First-principles data

Hg0.25Zn0.75S0.125Te0.875/MgS on Hg0.1875Cd0.8125S(110)
functional: HSE06 + SOC
electron barrier from the first layer into the second: 0.338 eV
hole barrier from the first layer into the second: 2.45 eV
calculated first layer's gap: 1.20 eV
calculated second layer's gap: 3.98 eV

Ru(10-10)/SrHfO3(101) interface
functional: r2SCAN+rVV10
shortest distance across: 2.15 Å
interface dipole: 1.46 eV

YMg(110)/Ca(100) interface, fit 2
functional: r2SCAN+rVV10
work of separation: 1.25 J/m²
shortest distance across: 3.30 Å
contact potential: 0.891 eV

Li(110)/Ta-terminated Ta2N(0001) (ε-Fe2N type)
functional: r2SCAN+rVV10
work of separation: 2.23 J/m²
work of adhesion (at most twice the metal's surface energy): 1.10 J/m²
contact angle: 0 degrees
spacing: 2.48 Å

V4N(01-12) surface (space group #152)
functional: r2SCAN
work function: 4.11 eV

P63/mmc MoTe2(0001) on P63/mmc BN(0001)
functional: r2SCAN+rVV10
work of separation: 0.352 J/m²
shortest distance across: 3.63 Å
interface dipole: 0.263 eV

Fm-3m Al(111) on R3m InGaZnO4(11-20)
functional: r2SCAN+rVV10 with HSE06 band edges
remark: this method failed a lab check: a barrier's change between two metals on one substrate
electron barrier: -0.145 eV
hole barrier: 3.13 eV

CdGeAs2(110)/InSe(0001) [P63/mmc]
functional: r2SCAN+rVV10 with HSE06 band edges
valence offset (film less substrate): 0.601 eV
conduction offset (film less substrate): -0.0668 eV